Calculated properties

At the DFT-PBEsol level, MnFePtNi9 (Amm2) shows a longest distance from Ni to its first shell of neighbours of 2.604 Å.